Simulation summary

r2SCAN gives W$_{3}$TaAl$_{3}$N$_{8}$ (space group P6$_{3}$/mmc) an incompressibility of 307 GPa.